{"formula": "AsCl5", "sg": "C2/m, No. 12", "xc": "r2SCANh", "calculated band gap [eV]": 2.20}